Calculations on SnAg2CaF8 [P2/m] with DFT-r2SCAN yield an electrons per atom (filled shells, Ag 4d) of 10, a band centre from the valence band top (filled shells, Ag 4d) of -0.87 eV, an electrons per atom (filled shells, Sn 5s) of 0.6, a band centre from the valence band top (filled shells, Sn 5s) of -8.51 eV, an electrons per atom (filled shells, Sn 5p) of 0.7 and a band centre from the valence band top (filled shells, Sn 5p) of -6.26 eV.
Calculations on SnCuPt6 [P4/mmm] with DFT-r2SCAN yield an electrons per atom (filled shells, Pt 5d) of 9.0, a band centre from the Fermi level (filled shells, Pt 5d) of -3.36 eV, an electrons per atom (filled shells, Cu 3d) of 9.7, a band centre from the Fermi level (filled shells, Cu 3d) of -2.10 eV, an electrons per atom (filled shells, Sn 5s) of 1.4 and a band centre from the Fermi level (filled shells, Sn 5s) of -8.28 eV.
With r2SCAN+rVV10, we obtain for Zn2HgTl2I6 [P-1] an electrons per atom (filled shells, Tl 6s) of 2.0, a band centre from the valence band top (filled shells, Tl 6s) of -4.12 eV, an electrons per atom (filled shells, Tl 6p) of 1.0, an electrons per atom (filled shells, Hg 5d) of 10, a band centre from the valence band top (filled shells, Hg 5d) of -5.01 eV and an electrons per atom (filled shells, Zn 3d) of 10.
Calculations on TiMgSiO5 [Cc] with DFT-r2SCAN yield an electrons per atom (filled shells, Ti 3d) of 1.9, a band centre from the valence band top (filled shells, Ti 3d) of -3.20 eV, an electrons per atom (filled shells, Si 3p) of 0.9, a band centre from the valence band top (filled shells, Si 3p) of -4.09 eV, an electrons per atom (filled shells, O 2p) of 5.1 and a band centre from the valence band top (filled shells, O 2p) of -2.40 eV.
Calculations on Ni10TbSi2 [P4/nmm] with DFT-r2SCAN yield an electrons per atom (filled shells, Tb 5d) of 2.4, a band centre from the Fermi level (filled shells, Tb 5d) of -3.05 eV, an electrons per atom (filled shells, Ni 3d) of 8.9, a band centre from the Fermi level (filled shells, Ni 3d) of -1.97 eV, an electrons per atom (filled shells, Si 3p) of 3.1 and a band centre from the Fermi level (filled shells, Si 3p) of -4.79 eV.
With r2SCAN+rVV10, we obtain for C2H8Cl2CuN4 [C2/c] an electrons per atom (filled shells, H 1s) of 0.6, a band centre from the valence band top (filled shells, H 1s) of -5.44 eV, an electrons per atom (filled shells, Cl 3p) of 5.6 and a band centre from the valence band top (filled shells, Cl 3p) of -2.04 eV.
Calculations on ScAgSrTe3 [Cmcm] with r2SCAN+rVV10 yield an electrons per atom (filled shells, Te 5p) of 4.9 and a band centre from the valence band top (filled shells, Te 5p) of -2.68 eV.
Calculations on InBiCaCl6 [P-31c] with r2SCAN+rVV10 yield an electrons per atom (filled shells, Bi 6s) of 2.0, a band centre from the valence band top (filled shells, Bi 6s) of -9.81 eV, an electrons per atom (filled shells, Bi 6p) of 1.8, an electrons per atom (filled shells, In 5s) of 2.0, a band centre from the valence band top (filled shells, In 5s) of -1.76 eV and an electrons per atom (filled shells, In 5p) of 0.7.